Compound	Space group	System	Method	Result
trigonal Ca₂PdAu₃In₂	P3m1, No. 156	-	r2SCAN meta-GGA	a-axis lattice constant 4.696 Å; cell length c 9.130 Å
tetragonal MgRh₂Al	P4/mmm, No. 123	magnesium-site cadmium, 1 in 8	r2SCAN meta-GGA	a-axis lattice constant 3.015 Å; cell length c 6.170 Å; mean distance between the dopant and its 14 nearest neighbours 2.858 Å; volumetric strain based on volume per atom 0.843 %
monoclinic Hf₅Ga₂C₃	C2/m, No. 12	carbon-site boron (site 2 of 2), 1 in 9	r2SCAN meta-GGA	a-axis lattice constant 5.711 Å; cell length b 3.298 Å; cell length c 16.71 Å; mean distance between the dopant and its 6 nearest neighbours 2.327 Å; volumetric strain based on volume per atom 0.907 %
monoclinic IrPt₂S₆	C2/m, No. 12	-	r2SCAN+D3(BJ)	a-axis lattice constant 10.79 Å; cell length b 3.524 Å; cell length c 9.794 Å
rhombohedral ZnPS₃	R3̄, No. 148	-	r2SCAN+D3(BJ)	a-axis lattice constant 5.937 Å; cell length c 19.22 Å
orthorhombic Ca₅MgGa₂	Fmmm, No. 69	calcium-site cadmium (14-fold site), 1 in 20	r2SCAN meta-GGA	a-axis lattice constant 11.45 Å; cell length b 11.46 Å; cell length c 15.21 Å; mean distance between the dopant and its 14 nearest neighbours 3.494 Å; volumetric strain based on volume per atom -1.654 %
orthorhombic TiTa₂Ge₆	C222, No. 21	-	r2SCAN meta-GGA	a-axis lattice constant 4.935 Å; cell length b 8.573 Å; cell length c 6.767 Å; density ρ 9.808 g/cc; average distance from each atom to its closest neighbor 2.657 Å; Ge–neighbour distance averaged over the 10 closest atoms 2.779 Å
monoclinic ordered Ga₀.₆₂₅Al₀.₃₇₅Sb	Cm, No. 8	antimony-site tellurium (site 2 of 8), 1 in 24	r2SCAN meta-GGA	a-axis lattice constant 7.581 Å; cell length b 4.371 Å; cell length c 28.45 Å; mean distance between the dopant and its 4 nearest neighbours 2.764 Å; volumetric strain based on volume per atom 1.013 %
monoclinic Pd₈SbP₂	C2/m, No. 12	palladium-site silver (site 3 of 3), 12.5% Ag	r2SCAN meta-GGA	a-axis lattice constant 7.479 Å; cell length b 10.91 Å; cell length c 4.399 Å; mean distance between the dopant and its 2 nearest neighbours 2.664 Å; volumetric strain based on volume per atom 2.341 %
rhombohedral V₂Nb₃Ta₂C₇	R3m, No. 160	carbon-site germanium (site 6 of 7), 4.76% Ge	r2SCAN meta-GGA	a-axis lattice constant 3.144 Å; cell length c 53.24 Å; mean distance between the dopant and its 6 nearest neighbours 2.469 Å; volumetric strain based on volume per atom 2.607 %
hexagonal ZrAgAl	P6̄2m, No. 189	-	r2SCAN meta-GGA	a-axis lattice constant 6.795 Å; cell length c 4.209 Å; density ρ 6.691 g/cc; average distance from each atom to its closest neighbor 2.713 Å; min. internuclear distance 2.616 Å
AgAlO2	P63/mmc	In substituting for Ag, 25% In	r2SCAN meta-GGA	a-axis lattice constant 2.884 Å; cell length c 12.41 Å; mean distance between the dopant and its 2 nearest neighbours 2.265 Å; volumetric strain based on volume per atom 1.666 %